Calculated properties

At the PW91 level, NiAg3 (space group P4/mmm) shows an average band velocity magnitude at EF of 5.435 10⁵ m/s.